DFT results

bare Mo(110) surface, B atom (bonded to 3 Cl, and to 3 Mo of the surface) of intact adsorbed BCl3, coverage 0.89 per nm²
functional: PBEsol ΔSCF on r2SCAN+rVV10 geometries
remark: its lab check passed, but had no case like this; at best metastable, as a reacted form is lower
B 1s binding energy (referenced to the Fermi level, calibrated to one measured line): 191.92 eV